{"compound": "MgZnO₂ (Pmc2₁) with 6.25% Ge substitution for Mg (1.3×10²¹ cm⁻³)", "system": "ordered alloy, periodic array of neutral dopants, at the undoped r2SCAN lattice, no spin-orbit coupling", "method": "DFT-r2SCAN", "remark": "not checked against measurements; the valence band edge is ill-defined", "calculated mean energy of the second-lowest impurity band in the gap relative to the VBM [eV]": 1.43, "calculated second-lowest in-gap impurity band bottom above the VBM [eV]": 1.25, "calculated top of the second-lowest impurity band in the gap above the valence band edge [eV]": 1.46, "electron occupancy of the next-to-lowest impurity band in the gap [%]": 100, "fraction on the germanium atom of the second-lowest impurity band in the gap [%]": 29, "fraction on the neighbours of Ge of the second-lowest impurity band in the gap [%]": 53}